Relaxed structures from a DFT study of interstitial O near the interface of SiO2 on Si0.75Ge0.25(001) strained to Si

They can include metastable forms and reference structures, such as a clean host or a free molecule. Learned potentials proposed many of the starting structures, and made any amorphous part.

A periodic cell (Ge20H6O70Si113, charge -1, net moment 1 μB), relaxed in r2SCAN:
209
Lattice="10.8886 0 0 0 10.8886 0 0.5327 0.1803 30.2467" pbc="T T T"
O 2.902 8.16 0.098
O 8.377 2.617 0.18
Si 1.744 7.052 0.495
Si 3.962 9.3 0.645
Si 1.31 1.213 0.745
Si 7.269 1.535 0.748
Si 9.51 3.697 0.705
Si 4.442 4.104 0.659
Si 7.425 7.388 0.717
Si 9.101 9.085 0.704
O 10.32 6.176 1.208
Si 8.716 5.682 1.747
Si 10.796 7.802 1.764
Si 2.846 5.416 1.859
Si 5.601 8.187 1.969
Si 2.798 10.833 2.025
Si 5.747 2.78 2.071
Si 8.307 10.823 2.097
Si 0.07 2.595 2.164
Si 4.192 1.419 3.297
Si 1.465 4.114 3.303
Si 7.158 4.223 3.291
Si 4.222 6.765 3.281
Si 1.372 9.365 3.258
Si 6.831 9.578 3.434
Si 9.625 1.272 3.509
Si 9.524 6.94 3.603
Si 2.85 8.156 4.647
Si 2.85 2.785 4.688
Ge 5.606 5.418 4.692
Ge 5.471 0.057 4.789
Si 8.312 2.767 4.751
Ge 0.086 5.454 4.762
Ge 0.128 10.755 4.785
Si 8.183 8.292 4.892
Ge 1.502 1.372 6.107
Si 4.21 4.088 6.121
Ge 1.527 6.83 6.139
Si 4.129 9.501 6.129
Ge 6.93 1.427 6.162
Si 9.651 4.055 6.178
Ge 6.877 6.825 6.209
Si 9.612 9.539 6.254
Si 11.01 2.714 7.539
Si 5.544 2.767 7.539
Si 2.876 5.443 7.527
Si 8.297 5.429 7.531
Si 11.001 8.16 7.543
Si 2.829 10.879 7.52
Si 5.492 8.201 7.557
Si 8.281 10.932 7.579
Si 4.179 1.385 8.859
Si 9.631 1.401 8.939
Si 1.518 4.058 8.874
Si 6.938 4.09 8.906
Si 4.17 6.835 8.932
Si 9.646 6.794 8.885
Si 1.47 9.525 8.894
Si 6.904 9.541 8.894
Si 8.287 8.168 10.219
Si 2.88 2.739 10.266
Si 8.29 2.768 10.311
Ge 5.561 5.448 10.295
Ge 11.006 5.399 10.26
Si 2.828 8.209 10.294
Ge 5.514 10.916 10.268
Ge 10.984 10.87 10.301
Si 9.586 9.478 11.648
Ge 1.53 1.377 11.682
Ge 6.881 1.421 11.705
Si 4.211 4.071 11.696
Si 9.656 4.079 11.713
Ge 1.498 6.792 11.681
Ge 6.97 6.839 11.699
Si 4.159 9.575 11.688
Si 10.924 8.107 13.013
Si 5.553 8.245 13.001
Si 8.215 10.83 12.989
Si 11.038 2.726 13.052
Si 2.905 5.437 13.072
Si 8.332 5.445 13.103
Si 2.853 10.912 13.141
Si 5.529 2.788 13.167
Si 9.604 1.294 14.249
Si 1.414 9.434 14.316
Si 1.552 4.063 14.417
Si 4.266 6.892 14.374
Si 6.874 9.536 14.435
Si 6.974 4.141 14.504
Si 9.64 6.81 14.511
Si 4.179 1.426 14.57
Si 10.894 10.758 15.586
Si 8.372 2.657 15.7
Si 2.803 8.164 15.702
Ge 11.087 5.419 15.825
Ge 5.769 5.748 15.847
Si 8.269 8.232 15.812
Ge 5.574 10.924 15.916
Si 3.023 2.981 15.954
O 1.073 0.896 16.296
Si 10.073 3.623 16.985
Si 4.21 4.611 17.09
Si 1.816 6.582 17.123
Si 3.953 9.613 17.105
Si 9.418 9.769 17.1
Si 7.299 1.171 17.153
Si 0.806 2.011 17.442
O 2.314 2.629 17.456
Ge 6.939 7.192 17.506
O 3.029 5.614 17.66
O 8.369 10.916 17.661
H 3.022 10.534 17.815
H 9.644 3.982 18.349
O 5.021 3.994 18.362
O 1.113 7.232 18.44
O 9.998 8.984 18.424
O 6.811 2.029 18.456
Si 5.344 8.575 18.622
O 11.195 1.207 18.758
Si 6.329 3.426 19.113
O 7.554 4.497 19.157
O 9.601 6.434 19.192
Si 10.641 7.691 19.171
Si 8.018 6.051 19.385
O 5.933 9.876 19.46
O 4.784 7.542 19.781
Si 10.928 1.259 20.347
O 5.865 3.128 20.616
O 9.342 1.207 20.727
O 11.059 8.158 20.662
O 0.684 2.639 20.856
O 4.654 0.815 21.028
O 7.764 6.358 20.974
Si 5.647 10.433 20.96
O 0.713 10.805 20.974
O 3.272 3.008 21.21
Si 4.589 7.687 21.388
Si 4.723 2.375 21.466
O 1.599 4.996 21.627
Si 10.949 9.462 21.614
O 7.05 10.919 21.568
O 3.062 7.288 21.733
Si 8.607 0.273 21.844
Si 1.793 3.375 21.766
O 4.949 9.222 21.79
O 9.365 9.732 21.855
O 5.552 6.7 22.223
Si 7.049 6.128 22.419
Si 2.344 6.094 22.557
O 7.026 4.559 22.845
O 5.203 2.572 23.001
O 0.807 9.188 23.008
O 8.751 0.972 23.283
O 1.534 2.822 23.256
O 3.49 5.263 23.339
O 7.751 6.961 23.616
O 1.35 6.716 23.66
Si 6.23 3.526 23.823
H 2.018 3.189 24.006
Si 0.69 8.093 24.191
O 10.041 7.795 24.496
Si 8.082 1.201 24.732
O 7.212 2.566 24.665
O 5.397 4.425 24.877
Si 3.935 5.101 24.878
Si 8.617 7.241 24.961
O 7.159 10.798 25.116
O 2.819 4.078 25.468
O 1.404 8.65 25.505
O 3.985 6.542 25.594
O 9.294 1.415 25.77
O 8.792 5.855 25.785
O 7.966 8.391 25.904
O 5.439 8.787 25.9
Si 6.86 9.556 26.132
H 2.841 10.633 26.117
O 0.776 2.609 26.301
Si 4.538 7.647 26.65
Si 2.163 9.462 26.684
Si 2.028 3.521 26.771
Si 10.175 2.227 26.853
O 9.413 3.627 27.173
Si 9.002 5.199 27.259
O 3.274 8.428 27.291
O 3.077 2.63 27.613
O 5.252 4.161 27.647
O 1.547 4.808 27.582
O 6.873 10.195 27.621
O 5.421 6.831 27.742
O 1.096 9.96 27.791
O 5.343 1.461 27.974
O 7.595 5.316 28.036
O 10.166 6.035 28.04
O 10.378 1.206 28.094
Si 4.54 2.833 28.271
Si 6.019 5.437 28.328
Si 6.135 0.246 28.719
Si 0.64 5.47 28.753
Si 11.017 10.777 28.807
O 1.634 6.6 29.353
O 9.875 9.779 29.375
H 7.596 7.395 29.534
O 5.103 10.217 29.554
O 7.223 0.933 29.679
O 11.04 4.239 29.685
O 4.422 3.132 29.856
O 5.769 5.365 29.93
H 2.419 2.313 30.013
O 0.941 0.33 30.123

A periodic cell (Ge20H6O70Si113), relaxed in r2SCAN:
209
Lattice="10.8886 0 0 0 10.8886 0 0.5327 0.1803 30.2467" pbc="T T T"
O 2.207 5.781 0.021
Si 1.515 7.256 0.123
Si 3.574 4.919 0.201
O 8.31 2.812 0.301
Si 3.927 9.321 0.6
Si 1.378 1.163 0.684
Si 9.147 9.159 0.733
Si 7.14 1.738 0.759
Si 9.468 3.893 0.804
Si 7.517 7.357 0.788
Si 0.163 8.132 1.897
Si 5.606 8.145 1.907
Si 0.181 2.646 2.033
Si 2.865 10.836 2.049
Si 8.248 0.038 2.076
Si 8.348 5.51 2.061
Si 5.535 2.865 2.271
Si 3.774 4.622 2.399
Si 9.747 1.277 3.419
Si 1.716 3.881 3.366
Si 4.445 6.667 3.375
Si 9.832 6.736 3.377
Si 1.557 9.396 3.353
Si 6.929 9.479 3.39
Si 4.287 1.252 3.45
Si 7.099 4.086 3.513
Ge 0.321 5.324 4.726
Si 2.976 8.035 4.681
Si 8.417 8.128 4.706
Si 8.468 2.679 4.795
Ge 0.206 10.752 4.785
Si 2.946 2.572 4.858
Ge 5.745 5.414 4.928
Ge 5.622 10.776 4.853
Ge 1.574 1.24 6.239
Ge 7.045 1.34 6.181
Si 4.286 4.003 6.203
Si 9.814 3.995 6.182
Ge 1.636 6.744 6.172
Si 4.249 9.38 6.183
Si 9.699 9.441 6.185
Ge 7.135 6.819 6.258
Si 0.203 8.099 7.535
Si 0.218 2.644 7.601
Si 5.658 2.684 7.573
Si 2.964 5.366 7.591
Si 8.468 5.358 7.569
Si 5.651 8.124 7.593
Si 2.94 10.751 7.586
Si 8.385 10.827 7.574
Si 4.277 1.309 8.89
Si 1.603 3.995 8.936
Si 7.057 4.022 8.92
Si 9.769 6.74 8.926
Si 1.562 9.424 8.935
Si 7.005 9.489 8.938
Si 9.716 1.309 8.958
Si 4.298 6.757 8.955
Si 2.975 2.669 10.301
Si 8.382 2.689 10.332
Ge 0.216 5.346 10.315
Ge 5.671 5.37 10.322
Si 2.933 8.122 10.323
Si 8.38 8.104 10.25
Ge 0.192 10.797 10.326
Ge 5.607 10.859 10.309
Ge 1.608 1.321 11.711
Ge 6.959 1.375 11.74
Si 4.298 4.016 11.722
Si 9.729 4.021 11.739
Ge 1.593 6.732 11.729
Ge 7.05 6.785 11.73
Si 9.669 9.422 11.675
Si 4.235 9.52 11.715
Si 10.999 8.053 13.041
Si 5.619 8.189 13.029
Si 8.291 10.777 13.008
Si 11.11 2.675 13.079
Si 2.987 5.373 13.111
Si 8.403 5.39 13.134
Si 5.607 2.746 13.197
Si 2.925 10.858 13.169
Si 9.66 1.254 14.271
Si 1.47 9.392 14.343
Si 4.319 6.849 14.407
Si 6.94 9.494 14.45
Si 1.612 4.018 14.453
Si 7.033 4.107 14.542
Si 9.701 6.765 14.541
Si 4.241 1.397 14.585
Si 10.945 10.721 15.605
Si 8.436 2.622 15.726
Si 2.843 8.12 15.733
Si 8.317 8.191 15.838
Ge 11.146 5.382 15.861
Ge 5.813 5.714 15.88
Ge 5.645 10.903 15.912
Si 3.075 2.936 15.989
O 1.119 0.876 16.296
Si 10.127 3.588 17.022
Si 4.242 4.583 17.118
Si 3.989 9.626 17.067
Si 9.463 9.738 17.12
Si 7.35 1.147 17.178
Si 1.847 6.557 17.188
Si 0.856 1.966 17.468
O 2.368 2.576 17.488
Ge 6.95 7.185 17.53
O 3.062 5.581 17.697
O 8.412 10.884 17.68
H 3.059 10.559 17.761
O 5.056 3.966 18.384
H 9.673 3.957 18.377
O 10.036 8.954 18.442
O 6.855 2.011 18.472
O 1.128 7.188 18.511
Si 5.334 8.599 18.605
O 0.346 1.128 18.759
Si 6.359 3.4 19.141
O 7.575 4.482 19.204
O 9.596 6.416 19.238
Si 10.645 7.665 19.22
Si 8.008 6.048 19.407
O 5.914 9.89 19.464
O 4.662 7.594 19.721
Si 10.903 1.233 20.336
O 5.867 3.095 20.633
O 9.302 1.203 20.656
O 10.993 8.159 20.723
O 0.653 2.622 20.82
O 4.579 0.83 21.02
O 7.686 6.416 20.97
Si 5.586 10.456 20.953
O 0.655 10.798 21.035
O 3.236 3.049 21.177
Si 4.454 7.729 21.325
Si 4.673 2.39 21.456
O 1.509 5.023 21.498
O 6.977 10.971 21.571
Si 1.744 3.411 21.705
O 2.917 7.363 21.675
Si 10.85 9.472 21.662
Si 8.537 0.337 21.81
O 4.871 9.239 21.763
O 9.269 9.781 21.875
O 5.387 6.684 22.115
Si 6.9 6.202 22.377
Si 2.202 6.134 22.452
O 6.912 4.648 22.848
O 5.131 2.603 22.999
O 0.626 9.188 23.099
O 8.689 1.135 23.203
O 1.473 2.912 23.216
O 3.35 5.295 23.231
O 1.183 6.691 23.57
O 7.487 7.123 23.575
Si 6.113 3.61 23.813
H 1.896 3.354 23.959
Si 0.486 8.009 24.193
O 9.848 7.649 24.489
Si 8.034 1.347 24.659
O 7.143 2.702 24.667
O 5.211 4.489 24.836
Si 3.796 5.26 24.772
Si 8.354 7.299 24.93
O 7.123 10.937 25.019
O 3.917 6.773 25.329
O 2.602 4.414 25.48
O 1.154 8.486 25.57
O 9.249 1.509 25.714
O 8.328 5.865 25.712
O 5.31 9.062 25.749
H 2.543 10.597 25.803
O 7.817 8.518 25.877
Si 6.757 9.746 26.055
O 0.582 2.911 26.344
Si 4.453 7.851 26.416
Si 1.975 9.472 26.554
Si 1.863 3.795 26.778
Si 10.03 2.342 26.851
O 9.129 3.659 27.188
Si 8.715 5.233 27.157
O 3.188 8.547 27.158
O 5.42 7.017 27.411
O 2.933 2.817 27.489
O 6.723 10.459 27.529
O 5.121 4.334 27.551
O 1.463 5.03 27.734
O 9.948 6.126 27.709
O 1.005 10.066 27.705
O 10.3 1.299 28.082
O 7.43 5.408 28.118
O 5.137 1.675 28.174
Si 4.339 3.077 28.237
Si 5.845 5.659 28.173
Si 11.241 5.803 28.623
Si 6.043 0.437 28.725
Si 10.956 10.85 28.763
O 0.939 7.227 29.159
O 9.853 9.825 29.391
H 7.828 7.208 29.609
O 5.14 10.295 29.585
O 7.17 1.137 29.656
O 4.037 3.629 29.734
O 5.365 5.847 29.712
O 10.759 4.777 29.784
H 2.684 2.038 29.913
O 0.922 0.349 30.078
O 3.271 8.523 30.219

A periodic cell (Ge20H6O70Si113), relaxed in r2SCAN:
209
Lattice="10.8886 0 0 0 10.8886 0 0.5327 0.1803 30.2467" pbc="T T T"
O 2.734 8.355 0.024
O 8.396 2.75 0.224
Si 1.482 7.332 0.307
Si 3.914 9.376 0.581
Si 1.299 1.319 0.707
Si 7.328 1.589 0.724
Si 4.524 4.009 0.683
Si 7.453 7.395 0.748
Si 9.137 9.133 0.738
Si 9.468 3.87 0.81
O 2.077 5.908 0.793
Si 5.554 8.21 1.899
Si 0.089 8.257 1.937
Si 2.845 0.076 1.965
Si 2.973 5.209 1.98
Si 8.32 5.552 1.982
Si 5.8 2.717 2.091
Si 8.308 10.864 2.076
Si 0.063 2.657 2.151
Si 4.261 1.394 3.334
Si 4.234 6.775 3.269
Si 1.495 9.568 3.323
Si 1.537 4.003 3.398
Si 7.039 4.164 3.425
Si 9.744 6.811 3.353
Si 6.857 9.547 3.373
Si 9.633 1.306 3.49
Si 2.884 8.175 4.645
Si 8.323 8.189 4.683
Si 2.921 2.712 4.761
Si 8.347 2.763 4.793
Ge 0.169 5.412 4.761
Ge 5.56 5.449 4.76
Ge 0.141 10.835 4.816
Ge 5.539 10.891 4.793
Ge 1.559 6.837 6.13
Ge 6.983 6.843 6.143
Si 4.175 9.489 6.141
Ge 1.543 1.362 6.175
Ge 6.956 1.407 6.173
Si 4.218 4.077 6.172
Si 9.697 4.061 6.19
Si 9.628 9.486 6.17
Si 2.889 5.447 7.545
Si 8.33 5.427 7.526
Si 5.57 8.187 7.526
Si 11.02 8.158 7.521
Si 2.869 10.848 7.549
Si 8.316 10.885 7.543
Si 0.158 2.72 7.564
Si 5.576 2.752 7.556
Si 4.207 1.374 8.874
Si 9.661 1.365 8.918
Si 1.538 4.067 8.901
Si 6.975 4.079 8.905
Si 4.23 6.825 8.913
Si 9.675 6.792 8.882
Si 1.495 9.498 8.898
Si 6.938 9.533 8.893
Si 8.314 8.159 10.221
Si 2.905 2.733 10.276
Si 8.323 2.74 10.297
Ge 5.593 5.431 10.295
Ge 11.023 5.401 10.274
Si 2.869 8.187 10.283
Ge 5.546 10.904 10.273
Ge 11.015 10.853 10.3
Si 9.614 9.466 11.65
Ge 1.552 1.365 11.683
Ge 6.912 1.409 11.707
Si 4.239 4.061 11.699
Si 9.676 4.059 11.709
Ge 1.532 6.782 11.684
Ge 6.996 6.826 11.7
Si 4.183 9.56 11.685
Si 10.95 8.094 13.014
Si 5.572 8.227 13.001
Si 8.243 10.816 12.992
Si 11.056 2.711 13.053
Si 2.928 5.42 13.077
Si 8.352 5.424 13.101
Si 2.875 10.896 13.138
Si 5.556 2.776 13.166
Si 9.624 1.28 14.258
Si 1.432 9.424 14.319
Si 1.569 4.046 14.417
Si 4.283 6.877 14.376
Si 6.896 9.518 14.431
Si 6.995 4.126 14.511
Si 9.661 6.789 14.509
Si 4.201 1.413 14.562
Si 10.91 10.74 15.596
Si 8.392 2.642 15.711
Si 2.816 8.149 15.702
Ge 11.103 5.397 15.828
Ge 5.781 5.729 15.848
Si 8.279 8.206 15.813
Ge 5.597 10.911 15.902
Si 3.039 2.961 15.951
O 1.084 0.872 16.317
Si 10.094 3.601 16.998
Si 4.219 4.591 17.088
Si 1.826 6.566 17.128
Si 3.966 9.614 17.083
Si 9.428 9.742 17.103
Si 7.312 1.151 17.157
Si 0.83 1.989 17.464
O 2.337 2.609 17.453
Ge 6.937 7.173 17.507
O 3.039 5.596 17.654
O 8.382 10.895 17.658
H 3.038 10.541 17.788
O 5.024 3.968 18.358
H 9.659 3.971 18.356
O 1.116 7.207 18.446
O 10.006 8.959 18.427
O 6.809 1.998 18.458
Si 5.329 8.563 18.607
O 0.353 1.198 18.793
Si 6.325 3.396 19.117
O 7.553 4.465 19.152
O 9.597 6.405 19.181
Si 10.64 7.66 19.175
Si 8.015 6.019 19.375
O 5.931 9.845 19.462
O 4.701 7.541 19.737
Si 10.933 1.214 20.376
O 5.852 3.101 20.617
O 9.335 1.15 20.706
O 11.04 8.114 20.675
O 0.671 2.577 20.943
O 4.649 0.782 21.034
O 7.751 6.332 20.96
Si 5.634 10.396 20.963
O 0.702 10.75 21
O 3.263 2.964 21.256
Si 4.53 7.658 21.349
Si 4.723 2.339 21.481
Si 10.924 9.412 21.633
O 7.035 10.878 21.581
O 1.589 4.945 21.67
O 3.012 7.258 21.732
Si 8.593 0.237 21.836
Si 1.79 3.327 21.827
O 4.923 9.179 21.777
O 9.341 9.691 21.868
O 5.489 6.631 22.133
Si 6.993 6.116 22.383
Si 2.331 6.059 22.58
O 6.995 4.565 22.868
O 5.225 2.531 23.011
O 0.752 9.127 23.044
O 8.751 0.968 23.26
O 1.552 2.799 23.333
O 3.487 5.248 23.373
O 7.629 7.023 23.566
O 1.349 6.668 23.699
Si 6.222 3.51 23.839
H 1.999 3.219 24.076
Si 0.623 8.015 24.208
O 9.981 7.645 24.466
Si 8.111 1.211 24.715
O 7.238 2.573 24.675
O 5.359 4.363 24.912
Si 3.941 5.126 24.911
Si 8.514 7.204 24.908
O 7.198 10.809 25.129
O 2.769 4.224 25.587
O 4.078 6.587 25.578
O 1.266 8.572 25.564
O 9.353 1.425 25.731
O 8.553 5.77 25.679
O 7.955 8.374 25.892
O 5.444 8.851 25.98
H 2.766 10.572 25.976
Si 6.894 9.576 26.149
O 0.726 2.783 26.426
Si 2.102 9.444 26.638
Si 4.537 7.689 26.675
Si 10.133 2.263 26.867
Si 2.013 3.645 26.894
O 9.257 3.595 27.184
Si 8.865 5.171 27.153
O 3.228 8.436 27.267
O 6.956 10.232 27.638
O 3.058 2.675 27.659
O 5.207 4.204 27.675
O 1.61 4.901 27.822
O 10.099 6.044 27.751
O 5.357 6.877 27.827
O 1.099 10.028 27.767
O 5.36 1.482 27.908
O 10.336 1.235 28.11
O 7.544 5.366 28.053
Si 4.547 2.837 28.266
Si 5.97 5.471 28.364
Si 6.178 0.304 28.685
Si 11.382 5.701 28.679
Si 11.026 10.818 28.797
O 1.142 7.085 29.228
O 9.925 9.79 29.411
O 5.143 10.275 29.53
O 7.245 1.043 29.644
H 7.738 7.299 29.56
O 10.867 4.698 29.836
O 4.505 3.047 29.873
H 2.367 2.457 29.985
O 5.762 5.347 29.975
O 0.976 0.392 30.097

A periodic cell (Ge20H6O70Si113), relaxed in r2SCAN:
209
Lattice="10.8886 0 0 0 10.8886 0 0.5327 0.1803 30.2467" pbc="T T T"
O 2.867 8.172 0.098
O 8.371 2.64 0.186
Si 1.726 7.052 0.484
Si 4.436 4.113 0.636
Si 3.957 9.3 0.624
Si 1.298 1.213 0.727
Si 7.269 1.537 0.732
Si 9.514 3.705 0.702
Si 7.435 7.383 0.709
Si 9.095 9.079 0.684
O 10.378 6.125 1.369
Si 8.71 5.702 1.808
Si 10.773 7.811 1.816
Si 2.838 5.421 1.855
Si 5.6 8.186 1.958
Si 2.79 10.832 2.011
Si 5.746 2.789 2.055
Si 8.311 10.825 2.088
Si 0.08 2.609 2.162
Si 4.182 1.43 3.302
Si 1.454 4.138 3.31
Si 7.176 4.209 3.313
Si 4.227 6.764 3.269
Si 1.388 9.344 3.283
Si 6.821 9.592 3.425
Si 9.634 1.272 3.494
Si 9.484 6.978 3.668
Si 2.841 2.8 4.688
Ge 5.614 5.433 4.691
Si 2.864 8.139 4.667
Ge 5.463 0.069 4.787
Si 8.332 2.758 4.767
Ge 10.964 5.473 4.778
Ge 0.123 10.754 4.784
Si 8.148 8.334 4.929
Ge 1.51 1.368 6.104
Si 4.22 4.087 6.117
Si 4.135 9.508 6.135
Ge 6.927 1.427 6.167
Si 9.655 4.059 6.194
Ge 1.529 6.832 6.158
Ge 6.873 6.825 6.225
Si 9.617 9.551 6.271
Si 11.015 2.711 7.543
Si 5.547 2.773 7.544
Si 2.885 5.443 7.531
Si 8.298 5.431 7.544
Si 2.831 10.881 7.527
Si 8.283 0.055 7.589
Si 5.489 8.206 7.567
Si 11.004 8.166 7.556
Si 4.185 1.385 8.862
Si 9.635 1.406 8.949
Si 1.53 4.052 8.874
Si 6.939 4.092 8.916
Si 4.172 6.836 8.94
Si 9.651 6.796 8.893
Si 1.474 9.53 8.904
Si 6.908 9.543 8.899
Si 8.29 8.17 10.225
Si 2.886 2.738 10.273
Si 8.293 2.771 10.318
Ge 11.014 5.397 10.26
Ge 5.563 5.451 10.304
Si 2.83 8.211 10.301
Ge 5.518 10.918 10.273
Ge 10.987 10.874 10.31
Ge 1.535 1.379 11.688
Ge 6.885 1.421 11.71
Si 4.215 4.071 11.701
Si 9.662 4.079 11.717
Ge 1.503 6.79 11.684
Ge 6.974 6.841 11.705
Si 9.589 9.479 11.653
Si 4.163 9.575 11.693
Si 10.927 8.105 13.014
Si 5.556 8.246 13.006
Si 8.218 10.83 12.993
Si 11.042 2.727 13.058
Si 2.908 5.436 13.077
Si 8.338 5.446 13.106
Si 2.857 10.912 13.145
Si 5.534 2.788 13.17
Si 9.606 1.293 14.253
Si 1.418 9.432 14.316
Si 1.556 4.063 14.421
Si 4.27 6.891 14.376
Si 6.879 9.536 14.439
Si 6.979 4.141 14.507
Si 9.645 6.809 14.514
Si 4.184 1.426 14.572
Si 10.898 10.757 15.587
Si 8.377 2.657 15.704
Si 2.806 8.164 15.702
Ge 11.09 5.417 15.83
Ge 5.774 5.748 15.848
Si 8.274 8.232 15.814
Ge 5.578 10.924 15.916
Si 3.028 2.979 15.956
O 1.078 0.901 16.285
Si 10.078 3.619 16.99
Si 4.213 4.61 17.091
Si 1.82 6.582 17.126
Si 3.954 9.616 17.101
Si 9.424 9.768 17.105
Si 7.302 1.17 17.157
Si 0.812 2.006 17.443
O 2.32 2.626 17.455
Ge 6.942 7.191 17.505
O 3.033 5.614 17.656
O 8.373 10.916 17.658
H 3.021 10.539 17.805
O 5.025 3.992 18.36
H 9.648 3.981 18.353
O 1.117 7.234 18.44
O 10.002 8.982 18.426
O 6.811 2.025 18.456
Si 5.342 8.575 18.617
O 11.202 1.193 18.752
Si 6.33 3.423 19.115
O 7.557 4.493 19.151
O 9.604 6.431 19.184
Si 10.644 7.688 19.174
Si 8.022 6.045 19.379
O 5.933 9.874 19.455
O 4.774 7.541 19.767
Si 10.931 1.249 20.343
O 5.863 3.128 20.616
O 9.344 1.195 20.716
O 11.058 8.151 20.666
O 0.685 2.631 20.847
O 4.656 0.812 21.025
O 7.763 6.358 20.965
Si 5.647 10.429 20.957
O 0.716 10.797 20.975
O 3.271 3.002 21.218
Si 4.58 7.683 21.376
Si 4.723 2.37 21.467
O 1.595 4.991 21.619
Si 10.95 9.456 21.617
O 7.051 10.911 21.566
O 3.054 7.286 21.725
Si 8.607 0.268 21.837
Si 1.788 3.369 21.762
O 4.947 9.214 21.782
O 9.367 9.727 21.861
O 5.54 6.686 22.202
Si 7.04 6.127 22.404
Si 2.341 6.088 22.548
O 7.028 4.56 22.842
O 5.21 2.565 23.001
O 0.805 9.18 23.014
O 8.75 0.976 23.273
O 1.518 2.825 23.254
O 3.49 5.255 23.328
O 7.729 6.974 23.6
O 1.358 6.707 23.664
Si 6.235 3.525 23.818
H 2.015 3.186 23.997
Si 0.684 8.078 24.188
O 10.036 7.765 24.488
Si 8.085 1.205 24.72
O 7.22 2.572 24.669
O 5.397 4.422 24.875
Si 3.938 5.103 24.863
Si 8.601 7.235 24.939
O 7.163 10.802 25.113
O 2.82 4.089 25.47
O 1.376 8.634 25.519
O 3.991 6.544 25.58
O 9.3 1.408 25.763
O 8.751 5.838 25.758
O 7.967 8.386 25.895
O 5.438 8.795 25.894
Si 6.865 9.555 26.118
H 2.832 10.623 26.09
O 0.773 2.624 26.312
Si 4.538 7.65 26.633
Si 2.16 9.456 26.67
Si 10.171 2.226 26.844
Si 2.036 3.524 26.766
O 9.4 3.62 27.172
Si 8.984 5.192 27.225
O 3.273 8.425 27.283
O 3.081 2.623 27.606
O 5.254 4.16 27.645
O 1.582 4.808 27.61
O 6.881 10.187 27.616
O 5.418 6.836 27.734
O 1.117 9.97 27.8
O 5.35 1.461 27.972
O 7.597 5.319 28.04
O 10.164 6.039 27.98
O 10.375 1.207 28.095
Si 4.542 2.831 28.259
Si 6.017 5.442 28.312
Si 6.141 0.241 28.702
Si 0.623 5.488 28.715
Si 11.017 10.775 28.796
O 1.557 6.644 29.363
O 9.883 9.76 29.363
H 7.626 7.35 29.529
O 5.104 10.216 29.544
O 7.227 0.927 29.673
O 11.005 4.291 29.684
O 4.418 3.13 29.85
O 5.763 5.375 29.92
H 2.411 2.294 29.98
O 0.906 0.326 30.142
